Task: estimate the DFT (r2SCAN) result for a Si vacancy with added 4 H near the interface of pseudomorphic Si0.75Ge0.25 on Si(001) (3.4 Å into the Si0.75Ge0.25 from interface 1) (remark: one site in one model; not checked against measurements).
Answer: binding energy relative to 4 free H atoms (positive if bound), Fermi level at mid-gap of Si0.75Ge0.25 11.72 eV and energy released on binding 4 free H atoms, E_F = E_CBM of Si0.75Ge0.25 11.15 eV